{"compound": "MoReS4", "system": "isolated sheet, strained +2% along both in-plane axes", "method": "DFT-LDA", "mean density of states in a window of roughly ±0.2 eV centred on E_F [states/eV per atom]": 0.544, "ΔE vs. the undeformed cell [meV atom⁻¹]": 8.263, "mean in-plane 2D stress (positive = tensile) [N/m]": 2.055}
{"compound": "WTa2", "space_group": "I4/mmm, #139", "system": "cell parameters taken from WMo2", "method": "GGA-PBEsol", "calculated VBM–CBM gap [eV]": 0.00}